First-principles data

Within r2SCAN+U, ZnNi2O4 (I4_1/a, no. 88) is found to have a C11 of 288 GPa, a C12 of 113 GPa, a C13 of 165 GPa, a C33 of 249 GPa, a C44 of 97.3 GPa and a C66 of 49.1 GPa. Within r2SCAN+U, Zn2CrSbO6 (P2_1/m, no. 11) is found to have a C44 of 75.5 GPa, a C55 of 102 GPa, a C66 of 97.6 GPa, a C15 of 6.3 GPa, a C25 of 0.1 GPa and a C35 of -4.7 GPa. C10H10Na2O8S2 (P21/c) was studied in r2SCAN+rVV10, where its C44 equals 23.0 GPa, its C55 equals 7.0 GPa, its C66 equals 6.0 GPa, its C15 equals -5.5 GPa, its C25 equals -5.4 GPa and its C35 equals -4.7 GPa. Sr4Fe3IrO12 (P4/m) was studied in r2SCAN+U, where its C16 equals -0.2 GPa. Within r2SCAN+rVV10, AuInSe2 (P-42_1m, no. 113) is found to have a C11 of 45.9 GPa, a C12 of 41.1 GPa, a C13 of 17.8 GPa, a C33 of 40.0 GPa, a C44 of 7.5 GPa and a C66 of 41.7 GPa. inverse perovskite Sr3GeO (Pnma, no. 62) was studied in r2SCAN+rVV10, where its C44 equals 36.2 GPa, its C55 equals 38.5 GPa and its C66 equals 38.3 GPa. Within r²SCAN, CuPdF4 (Pc) is found to have a C44 of 40.7 GPa, a C55 of 29.2 GPa, a C66 of 30.8 GPa, a C15 of 17.8 GPa, a C25 of 1.4 GPa and a C35 of 4.8 GPa. Mg8Ni2Pt (C2/m, no. 12) was studied in r²SCAN, where its C11 equals 61.3 GPa, its C12 equals 34.8 GPa, its C13 equals 47.6 GPa, its C22 equals 107 GPa, its C23 equals 53.0 GPa and its C33 equals 117 GPa.